Calculated properties

Crystal, Space group, Case, Method, Remark, Result
ordered Cd0.2Zn0.8O, R3m, -, TPSS, doubtful: the gap is so narrow that the bands may be inverted, reciprocal of the direction-averaged inverse hole effective mass 0.249 m_e
YIn2AlN4, Pmm2, -, DFT-PBEsol, doubtful, ⟨ε_∞⟩ 7.003; directionally averaged long-wavelength refractive index 2.646
Rb2TiCl4Br2, I4/mmm, +1.6% biaxial strain in the (001) plane, DFT-r2SCAN, -, strain-induced change in total energy 0.914 meV atom⁻¹; ⟨σ_∥⟩ (tension positive) 0.297 GPa
lithium sodium indium chloride (Li2NaInCl6), R3, -, MACE-MPA-0 (machine-learned potential), -, lowest ω_opt(Γ) (< 0 if imaginary) 76.44 1/cm
AsP3Si2Zn2, C2, -, vdW-DF3-opt2, -, heat of formation -0.29 eV atom⁻¹
WGe2 (tungsten digermanide), I4/mmm, "(001) biaxial strain, ε = +1%", DFT-HSE06, -, electronic DOS in a window of about ±0.2 eV centered on the Fermi energy 0.096 states/eV per atom; strain-induced change in total energy 4.169 meV atom⁻¹; ⟨σ_∥⟩ (tension positive) 4.435 GPa
GaB2P3, P3m1, -, HISS, -, "elastic modulus C13 51.69 GPa; elastic modulus C33 364.1 GPa; elastic modulus C44 104.2 GPa; Poisson's ratio from the Hill-averaged bulk and shear moduli 0.173; hardness (Vickers, empirical estimate) 17.56 GPa; longitudinal wave speed c_L in a polycrystal 9.022 km/s"
ordered Mg0.75Zn0.25Se, Cmmm, -, mBJ, doubtful, reciprocal of the direction-averaged inverse hole effective mass 0.658 m_e